vacant O site with H and F introduced, near the interface of amorphous HfO₂ on amorphous SiO₂, z = 0.3 Å into amorphous HfO₂, with z = 0 at interface 1
functional: TASK
remark: one site in one model; the same calculation in HSE06 missed its lab check
+2/0 CTL referenced to the VBM of amorphous HfO₂: 2.45 eV